{"formula": "a-SiO2 with a free-OH surface coverage of 1.4 groups/nm²", "case": "etch step (*O)Si(OH)3 + H2O(g) → *OH + Si(OH)4(g) (H2O breaking the last Si-O back bond; once the site has reacted with 2 H2O), at the Si that starts bonded to O at 1.61, O at 1.63, O at 1.63 and O at 1.63 Å, whose 1.63 Å bond breaks, 1.45 nm² cell", "xc": "RPBE//r²SCAN+rVV10", "remark": "r2SCAN+rVV10 missed its lab check on barriers; one patch of a glass that a learned potential made; one site of one small amorphous model; the reference surface relaxed to a lower form; the surface is metastable, as it has a lower form", "barrier height ΔE‡ above the adsorbed pre-reaction complex [eV]": 1.74, "transition-state energy relative to the separated reactants [eV]": 1.37, "transition-state energy relative to the adsorbed products [eV]": 1.19, "max(E_later − E_earlier) over all pairs of states on the reaction pathway, desorption included [eV]": 1.74}